DFT results

InGaZnO4 in the amorphous phase, Zn atom (bonded to 5 O; 3.17 Å from the defect) at an O vacancy holding one H (charge -1; as H on metal; the missing O was bonded to 2 Ga and 1 Zn; nearest metals Zn at 1.6 Å, Ga at 1.8 Å, Ga at 1.9 Å, Zn at 3.2 Å and In at 3.3 Å); HSE06 on r2SCAN geometries (remark: such values missed their lab check; a learned potential made the glass; it may ionize in a larger cell; metals trap two of the electrons, and in HSE06 such forms are almost never as stable as charge +1); electric quadrupole interaction constant C_Q(⁶⁷Zn): 22.6 MHz
tungsten in place of indium plus added hydrogen close to where amorphous Al2O3 meets the (001) surface of bixbyite-phase In2O3, 0.9 Å into the bixbyite In2O3 from interface 1; DFT-HSE06 (remark: one site in one model; the passivant doesn't stay bonded at the defect; its depth differs with its charge; not checked against measurements); binding energy (positive if bound) relative to interstitial H 7.3 Å into the bixbyite In2O3 (Fermi level at the VBM of bixbyite In2O3): 0.18 eV; binding energy (positive if bound) relative to interstitial H 7.3 Å into the bixbyite In2O3 (Fermi level at mid-gap of bixbyite In2O3): 0.18 eV; binding energy (positive if bound) relative to interstitial H 7.3 Å into the bixbyite In2O3 (Fermi level at the CBM of bixbyite In2O3): 0.26 eV
chlorine-assisted activation HI* + Cl* → HCl* + I* on Mo(110) precovered with 8.9 Cl per nm², 1.12 nm² cell; optB88-vdW//rev-vdW-DF2 (remark: the same calculation in rev-vdW-DF2 missed its lab check on clean surfaces' barriers); energy barrier measured from the isolated adsorbed reactants: 0.75 eV
tungsten (W) (space group #229), one boron atom captured by a single vacancy, vacancies in equilibrium, under 1 bar each of B2H6 and H2, if no compound forms; r2SCAN+rVV10 on rescaled r2SCAN geometries (remark: not checked against measurements); common logarithm of the equilibrium B-to-host atom ratio in solid solution at 100 °C: -30.8; common logarithm of the equilibrium B-to-host atom ratio in solid solution at 400 °C: -14.2; common logarithm of the equilibrium B-to-host atom ratio in solid solution at 800 °C: -6.3
the reaction O3* → O2* + O* on Ru(0001) precovered with 1.3 (EtCp) per nm², 1.59 nm² cell; optB88-vdW//rev-vdW-DF2 (remark: the same calculation in rev-vdW-DF2 missed its lab check on clean surfaces' barriers; no saddle, as the path falls straight to the products; a reactant or product has no intact minimum; further bonds break past the saddle); peak energy of the proposed reaction pathway with respect to the gaseous reactant: -3.74 eV
benzene adsorbed on bare RuO2(110), coverage 0.85 per nm², intact; rev-vdW-DF2; min. d(C–O), adsorbate C to surface O: 1.45 Å
gas-phase reaction MoO2H2 → MoO2H + H; a collision-limit estimate on PBE0-D3(BJ) (remark: not checked against measurements); upper bound on log10(k∞/s⁻¹) at 200 °C: -14.6; upper bound on log10(k∞/s⁻¹) at 300 °C: -9.0; upper bound on log10(k∞/s⁻¹) at 400 °C: -5.2
slab of Si(110) whose top-layer atoms are each capped with one H, etch step (*Si)(*SiH)2SiH + HBr(g) → (*Si)(*SiH)2SiBr + H2(g) (HBr replacing H), 1.25 nm² cell; rev-vdW-DF2//r2SCAN+rVV10 (remark: r2SCAN+rVV10 missed its lab check on barriers; includes a rearrangement after desorption); max(E_later − E_earlier) over all pairs of states on the reaction pathway, desorption included: 1.11 eV
gaseous bis(cyclopentadienyl)dimethyltitanium (TiCp2Me2), Ti atom (bonded to 12 C), isolated molecule; r2SCAN ΔSCF on r2SCAN+rVV10 geometries (remark: its calibration, in a metal, may not carry over; less sure for a transition metal in a compound); Ti 2p3/2 photoelectron peak position on a vacuum-referenced binding-energy scale calibrated with one experimental line: 461.07 eV
Al(111) at a terrace loading of 5.4 Cl/nm², etch step *AlCl + *Cl → AlCl2(g) (the Al is an adatom, and takes Cl from the terrace), 1.10 nm² cell; r2SCAN+rVV10 (remark: not checked against measurements; another form of the site takes a further ligand with no barrier; the open-shell product is less sure); reaction energy including product desorption: 1.72 eV
LuB2C2 (space group #127), r2SCAN structure; HSE06 + Boltzmann transport with a constant mean free path (remark: the same calculation in r2SCAN missed its lab check); 1/(e·abs(mean R_H)) at 295 K: 2.52 ×10²² cm⁻³; ratio of Hall mobility to mean free path (in nm) at 295 K: 1.66 cm2/V·s
fluorine-terminated m-ZrO2(-111) with a F surface density of 18.0 nm⁻², ligand transfer F* + SiCl4 → Cl* + SiFCl3, which hands Cl to a top Zr atom (originally bonded to 5 F and 3 O), 1.33 nm² cell; HSE06-D3(BJ)//r2SCAN+rVV10 (remark: r2SCAN+rVV10 missed its lab check on barriers; a higher saddle may lie on the way; includes a rearrangement after desorption; the starting site has a lower form; the surface is metastable, as it has a lower form); largest cumulative energy rise from any state to a later one on the reaction and desorption pathway: 0.98 eV
non-crystalline In-Ga oxide of metal composition In:Ga = 1:1, Ga atom (neighbours O at 1.82, 1.83, 1.84 and 1.89 Å; nearest metal Ga at 2.99 Å), defect-free, quenched sample 1; r2SCAN ΔSCF (remark: not checked against measurements; a learned potential made the glass); ΔE_B(Ga 2p) with respect to the pristine-film Ga average: 0.03 eV
amorphous Al2O3 with 7.2 OH per nm², N atom (bonded to 3 H, and to Al of the surface) of intact adsorbed NH3, coverage 0.90 per nm²; PBEsol ΔSCF on r2SCAN+rVV10 geometries (remark: not checked against measurements; one small patch, and a learned potential made the glass; the surface is metastable, as it has a lower form); N 1s binding energy shift relative to N bonded to 3 H in gas-phase NH3: 1.09 eV
amorphous multicomponent oxide with In, Ga and Zn cations in a mole ratio of 5:1:6, Zn atom (bonded to 4 O; 3.83 Å from the defect) at an O vacancy (charge +2; the missing O was bonded to 2 In and 2 Zn; nearest metals Zn at 2.0 Å, Zn at 2.4 Å, In at 2.4 Å, In at 2.7 Å and Zn at 3.0 Å); DFT-r2SCAN (remark: such values missed their lab check; a learned potential made the glass); electric quadrupole interaction constant C_Q(⁶⁷Zn): -16.5 MHz; quadrupolar asymmetry parameter η_Q: 0.59
gas-phase ligand-exchange reaction SiCl4 + AlH(CH3)2 → SiHCl3 + Al(CH3)2Cl; r2SCAN-D4//ωB97X-D3(BJ) (remark: not checked against measurements); ΔH_TS (298 K, singlet, step 2 of 2, vs. separated reactants): -15.1 kJ mol⁻¹
isolated system of one neutral cadmium atom and one neutral bismuth atom, lowest electronic state found, spin-unrestricted; scalar-relativistic r2SCAN; net number of unpaired electrons at 1 Å: 1; net number of unpaired electrons at 1.1 Å: 1; net number of unpaired electrons at 1.2 Å: 1; net number of unpaired electrons at 1.3 Å: 1; net number of unpaired electrons at 1.4 Å: 1; net number of unpaired electrons at 1.5 Å: 1
gaseous [Mo(NH2)5]2; r2SCAN-D4//PBE0-D3(BJ) (remark: a ground state's spin is unsure); S–T gap (positive when the singlet is lower): 0.5 kJ mol⁻¹
tantalum (Ta) (space group #229), under a constant hydrostatic pressure of 4 GPa, in tension along [111], other stresses relaxed, stress and strain counted from the hydrostatic state; DFT-r2SCAN; Cauchy stress at 1% tensile strain: 2.07 GPa; Cauchy stress at 2.5% tensile strain: 5.21 GPa; Cauchy stress at 5% tensile strain: 9.89 GPa; Cauchy stress at 7.5% tensile strain: 12.7 GPa; Cauchy stress at 8.8% tensile strain: 12.8 GPa
NH3 on InP(100) (2×2) with P dimers each bearing a single H, coverage 0.72 per nm², intact; r2SCAN+rVV10; q_ads (Bader, net): 0.05 e; VL shift upon adsorption: -0.38 eV
4H-silicon carbide (space group #186), Ni(C), 4H polytype, quasi-cubic (k) C site, charge +2, Ni relaxed off the site, like an interstitial beside a vacancy; DFT-PBEsol (remark: from a small supercell, whose images affect the defect strongly); d(Ni–Si) for the 3rd closest Si neighboring Ni or its starting site: 2.14 Å; longitudinal spring constant between nickel and its 3rd nearest silicon atom among the neighbors of its relaxed and initial positions: 9.2 eV/Å²; distance r(Ni–Si) to the 4th nearest Si (counting atoms neighbouring Ni or its site before relaxation): 3.38 Å; Ni–Si bond-stretching force constant (4th closest Si atom among the neighbours of Ni and of its original site): -1.4 eV/Å²
SiIN(CH3)2 on Si-terminated NbSi2(10-12); rev-vdW-DF2 (remark: this method missed its lab check); formation energy relative to CH4(g), NH3(g), SiH4(g), HI(g) and H2(g): -0.87 eV
monoclinic HfO2 (space group P21/c), Tc on Hf's site, net spin 2 μB at charge -1 and 1 μB at charge -2; DFT-r2SCAN; offset ΔQ of the potential energy curve minima for charge states -1 and -2: 1.74 amu^½ Å; ΔR_max between charge states -1 and -2: 0.12 Å
Ca single atom on a free-standing 1H-MoS2 monolayer with a single O-for-S substitution in the top S layer; HSE06+rVV10 on r2SCAN+rVV10 geometries (remark: not checked against measurements; assumes that the spin changes freely); E_b(top→bottom) through the sheet, referenced to the landing site: 6.11 eV; permeation barrier through the sheet from the lower side, relative to the adsorption site where the atom lands: 5.19 eV
gas-phase reaction AlMe2(OH) → AlMe2 + OH; a collision-limit estimate on ωB97M-V//PBE0-D3(BJ) (remark: not checked against measurements); upper bound on log10(k∞/s⁻¹) at 200 °C: -43.4; upper bound on log10(k∞/s⁻¹) at 300 °C: -32.8; upper bound on log10(k∞/s⁻¹) at 400 °C: -25.4
reaction TiCl* + H* → Ti* + HCl* on Si-terminated C54-TiSi2(111); rev-vdW-DF2; TS Ti···Cl distance (bond cleavage): 4.88 Å; Cl···H distance in the TS geometry (bond making): 1.44 Å; magnitude of the imaginary frequency at the transition state in the rigid-slab approximation: 110 cm⁻¹; net QTAIM charge on the adsorbate in the transition state: 0.71 e; ZPE(TS) − ZPE(reactant state): -0.06 eV
amorphous multicomponent oxide with In, Ga and Zn cations in a mole ratio of 1:4:1, metal with a share of the trapped electrons at an O vacancy holding one H (charge -1; with two electrons trapped on metals); LAK ΔSCF on r2SCAN geometries (remark: not checked against measurements; a learned potential made the glass; some sites include a lasting rearrangement of the glass; most sites are probably less stable than at charge +1); 1σ spread of the In 3d core-level binding-energy shift over 4 sites where that atom is In: 0.39 eV
non-crystalline In-Zn oxide of metal composition In:Zn = 5:1, In atom (with a share of the trapped electrons; neighbours O at 2.16, 2.18, 2.26, 2.33 and 2.62 Å; nearest metal In at 2.76 Å; 2.53 Å from the defect) at interstitial H (charge -1; as a hydroxyl; nearest metals In at 2.5 Å, In at 2.6 Å, In at 2.6 Å, In at 2.7 Å and In at 3.0 Å); LAK ΔSCF on r2SCAN geometries (remark: not checked against measurements; a learned potential made the glass; it may ionize in a larger cell; metals trap two of the electrons, and in HSE06 such forms are almost never as stable as charge +1; includes a lasting rearrangement of the glass; without the cell's charged background, about 0.2 eV higher per unit of positive charge); ΔE_B(In 3d) with respect to the pristine-film In average: -0.40 eV
the aqueous cleavage of the Ga-N bond of [Ga(OH)3-NH2]⁻ (a cluster model of GaN in an alkali) by HF, 3 further explicit waters, etchant at 1 mol/L, a path on which the metal first binds the new group; ωB97M-V/C-PCM//B3LYP-D4 (remark: this method missed its lab check; includes the metal's uptake of water; the metal may hold too few waters); reactant-complex free energy at 25 °C, referenced to the free reactants: -58.6 kJ mol⁻¹; activation free energy from the separated reactants to the first transition state (Ga–F bond formation) at 25 °C: -49.2 kJ mol⁻¹; ΔG(separated reactants → intermediate) at 25 °C, with the bond still intact and a new ligand other than water on the metal: -80.2 kJ mol⁻¹; ΔG_TS2 relative to the free reactants (Ga-N breaking, T = 25 °C): -68.8 kJ mol⁻¹; G(product complex) − G(separated reactants) at 25 °C: -75.0 kJ mol⁻¹
a single Pd adatom on Pd(100); RPBE (remark: the same calculation in r2SCAN+rVV10 missed its lab check on metal adatoms; the slab's magnetism may be an artefact); adatom adsorption energy, E_ads = E(slab+atom) − E(slab) − E(atom): -2.627 eV
gas-phase reaction TaF5 + HCOOH → Ta(HCOO)F4 + HF; transition-state theory with Eckart tunneling on r2SCAN-D4//ωB97X-D3(BJ) (remark: the same calculation in ωB97M-V missed its lab check on rates; overstated, as the saddle lies below the reactants); log10(k_∞/cm³ molecule⁻¹ s⁻¹) at 100 °C: -13.5; log10(k_∞/cm³ molecule⁻¹ s⁻¹) at 200 °C: -13.7; log10(k_∞/cm³ molecule⁻¹ s⁻¹) at 300 °C: -13.8; log10(k_∞/cm³ molecule⁻¹ s⁻¹) at 400 °C: -13.9
CH3N(C)CH2C(CH2)O adsorbed on Ni(111); rev-vdW-DF2 (remark: this method missed its lab check); formation energy relative to CH4(g), NH3(g), H2O(g) and H2(g): 4.92 eV